First-principles data

| Compound | Case | Functional | Remark | Result |
|---|---|---|---|---|
| Mo(110) slab with a p(2×1) array of O adatoms in threefold-coordinated hollows (½ monolayer) | C atom (in C6H6, which has no bond to the surface; bonded to H and 2 C; one of 6 alike) of reacted Mo(C6H6)2 (split into C6H6Mo (on Mo and O) and C6H6 (with no bond to the surface)), adsorbed at an areal density of 0.89/nm² | r2SCAN ΔSCF on r2SCAN+rVV10 geometries | not checked against measurements; other products may be lower; a charge-transfer final state, so the main line may lie higher | core-level C 1s binding-energy shift (relative to C bonded to H, 2 C and Mo in gaseous Mo(C6H6)2, after adding the adsorbate-free surface's work function) -0.40 eV; final-state (screening) part of the C 1s shift (relative to C bonded to H, 2 C and Mo in gaseous Mo(C6H6)2, after adding the adsorbate-free surface's work function) -1.35 eV |
| Ru(0001), with a full layer of H in fcc hollows | C atom (in C6H19N2Si, which has no bond to the surface; bonded to 3 H and Si; C-Si 1.84 Å) of reacted SiMe2(NMe2)2 (turned into C6H19N2Si (with H from the slab, with no bond to the surface)), coverage 0.99 per nm² | RPBE ΔSCF on r2SCAN+rVV10 geometries | not checked against measurements; other products may be lower; the hole is probably overscreened in this small cell; a charge-transfer final state, so the main line may lie higher | vacuum-referenced C 1s binding-energy shift (work function of the adsorbate-free surface added) vs. gas-phase SiMe2(NMe2)2 (C bonded to 3 H and Si) 0.89 eV |
| dehydrated amorphous SiO2 with strained, exposed Si sites and 1.4 free OH/nm² | C atom (bonded to 3 H and S) of intact adsorbed MeSO3H, adsorbed at an areal density of 0.69/nm² | HSE06 ΔSCF on r2SCAN+rVV10 geometries | not checked against measurements; one small patch, and a learned potential made the glass; the surface is metastable, as it has a lower form; at best metastable, as a reacted form is lower | shift in carbon 1s binding energy from that of carbon bonded to 3 H and S in methanesulphonic acid vapour 0.11 eV |
| bare Si(100), with buckled dimers (p(2×2)) | C atom (bonded to 3 H and O; one of 4 alike) of intact adsorbed Ti(OMe)4, coverage 0.85 per nm² | r2SCAN ΔSCF on r2SCAN+rVV10 geometries | not checked against measurements; less sure, as electrons probably drifted into a level that the hole pulls down | core-level C 1s binding-energy shift (relative to C bonded to 3 H and O in gaseous Ti(OMe)4) -0.07 eV; final-state (screening) part of the C 1s shift (relative to C bonded to 3 H and O in gaseous Ti(OMe)4) -1.61 eV |
| OH-terminated m-HfO2(-111) (terminal OH: 2.3 nm⁻², bridging OH: 2.3 nm⁻²) | C atom (in C7H9Ru; bonded to 3 C and Ru) of the adsorbed product of the step O-H* + Ru(EtCp)(dmpd) → O-Ru(EtCp)* + Hdmpd (dmpd = 2,4-dimethylpentadienyl), adsorbed at an areal density of 0.76/nm² | HSE06 ΔSCF on r2SCAN+rVV10 geometries | not checked against measurements; the product may have lower forms | core-level C 1s binding-energy shift (relative to C bonded to 3 C and Ru in gaseous Ru(EtCp)(dmpd), 1.42, 1.43, 1.50 and 2.23 Å from its heavy neighbours) 0.08 eV |